Simulation summary

Crystal	Symmetry	Method	Result
CaGa4Ni	Cmcm, No. 63	DFT (r2SCAN)	electric field gradient V_zz at Ca 1.79 ×10²¹ V/m²; Ca-site field-gradient asymmetry parameter 0.10; Ca quadrupolar coupling constant C_Q (absolute value) 1.77 MHz; highest Ca NQR frequency 0.378 MHz; electric field gradient V_zz at Ni -1.44 ×10²¹ V/m²; Ni-site field-gradient asymmetry parameter 0.30
Ca2Ga2O2Se3	P-3m1, No. 164	r2SCAN+rVV10	electric field gradient V_zz at Ca 1.59 ×10²¹ V/m²; Ca-site field-gradient asymmetry parameter 0.00; Ca quadrupolar coupling constant C_Q (absolute value) 1.57 MHz; highest Ca NQR frequency 0.337 MHz; electric field gradient V_zz at Ga -11.3 ×10²¹ V/m²; Ga-site field-gradient asymmetry parameter 0.00